| formula | space group | theory | remark | result |
|---|---|---|---|---|
| monoclinic CuAs₃O₈ | C2/m, #12 | r2SCAN meta-GGA | has imaginary modes; may be too low, without LO-TO splitting | highest phonon frequency ω_max 941 cm^-1 |
| monoclinic AgSnO(PO₄) | C2/c, #15 | r2SCAN meta-GGA | - | highest phonon frequency ω_max 1108 cm^-1; zone-center wavenumber νLO of the highest longitudinal mode 1108 cm^-1; average phonon frequency 422 cm^-1; TD derived from the average phonon frequency 809 K; maximum phonon gap width Δω_max 130 cm^-1; vibrational energy at 0 K 78.5 meV/atom |
| ThPd2Si2 | I4/mmm | r2SCAN meta-GGA | - | highest phonon frequency ω_max 411 cm^-1; average phonon frequency 179 cm^-1; TD derived from the average phonon frequency 344 K; maximum phonon gap width Δω_max 82 cm^-1; vibrational energy at 0 K 33.3 meV/atom; cv at 298 K 0.230 kJ/(kg K) |
| Sr2MgBiSb | Cmc21 | r2SCAN+rVV10 | - | highest phonon frequency ω_max 268 cm^-1; zone-center wavenumber νLO of the highest longitudinal mode 264 cm^-1; average phonon frequency 116 cm^-1; TD derived from the average phonon frequency 223 K; maximum phonon gap width Δω_max 28 cm^-1; vibrational energy at 0 K 21.7 meV/atom |
| K2SnO3 | Pnma | r2SCAN meta-GGA | - | highest phonon frequency ω_max 713 cm^-1; zone-center wavenumber νLO of the highest longitudinal mode 713 cm^-1; average phonon frequency 266 cm^-1; TD derived from the average phonon frequency 511 K; maximum phonon gap width Δω_max 63 cm^-1; vibrational energy at 0 K 49.5 meV/atom |
| trigonal Ba₃P₆O₆N₈ | P3̄, #147 | r2SCAN meta-GGA | - | highest phonon frequency ω_max 1262 cm^-1; zone-center wavenumber νLO of the highest longitudinal mode 1262 cm^-1; average phonon frequency 526 cm^-1; TD derived from the average phonon frequency 1009 K; maximum phonon gap width Δω_max 41 cm^-1; vibrational energy at 0 K 97.8 meV/atom |
| triclinic Ca(PF₆)F | P1̄, #2 | r2SCAN meta-GGA | - | highest phonon frequency ω_max 965 cm^-1; zone-center wavenumber νLO of the highest longitudinal mode 965 cm^-1; average phonon frequency 386 cm^-1; TD derived from the average phonon frequency 740 K; maximum phonon gap width Δω_max 144 cm^-1; vibrational energy at 0 K 71.7 meV/atom |
| tetragonal Cs₃CdCl₅ | I4/mcm, #140 | r2SCAN+rVV10 | - | highest phonon frequency ω_max 288 cm^-1; zone-center wavenumber νLO of the highest longitudinal mode 288 cm^-1; average phonon frequency 102 cm^-1; TD derived from the average phonon frequency 196 K; maximum phonon gap width Δω_max 117 cm^-1; vibrational energy at 0 K 19.0 meV/atom |
| CuRhAsO6 | P-31c | r2SCAN meta-GGA | may be too low, without LO-TO splitting | highest phonon frequency ω_max 674 cm^-1 |
| rhombohedral ZnSc₂GeO₆ | R3, #146 | r2SCAN meta-GGA | - | highest phonon frequency ω_max 725 cm^-1; zone-center wavenumber νLO of the highest longitudinal mode 725 cm^-1; average phonon frequency 371 cm^-1; TD derived from the average phonon frequency 712 K; maximum phonon gap width Δω_max 12 cm^-1; vibrational energy at 0 K 69.1 meV/atom |
| orthorhombic Zr₃ZnN | Cmcm, #63 | r2SCAN meta-GGA | - | highest phonon frequency ω_max 522 cm^-1; average phonon frequency 229 cm^-1; TD derived from the average phonon frequency 439 K; maximum phonon gap width Δω_max 178 cm^-1; vibrational energy at 0 K 42.6 meV/atom; cv at 298 K 0.313 kJ/(kg K) |
| monoclinic LiLa(CO₃)₂ | C2/c, #15 | r2SCAN meta-GGA | - | highest phonon frequency ω_max 1637 cm^-1; zone-center wavenumber νLO of the highest longitudinal mode 1637 cm^-1; average phonon frequency 563 cm^-1; TD derived from the average phonon frequency 1079 K; maximum phonon gap width Δω_max 262 cm^-1; vibrational energy at 0 K 104.6 meV/atom |